Computed values

formula	symmetry	case	method	remark	surface energy [J/m2]
Al₂GaP₂As	P3m1	(112̄0) surface plane, 3.9 Å thick film	PBEsol+D3(BJ)	doubtful: it includes the strain energy of another functional's geometry	0.99
AuAg	R3̄m	(101̄0) surface plane, 6.8 Å thick film	DFT (PBE)	-	0.82
NbWCN	Cm	(010) surface, 4.4 Å film	DFT-LDA	-	3.78
Hg₂SeTe	P3m1	(112̄0) surface plane, 6.9 Å thick film	DFT (PBE)	-	0.09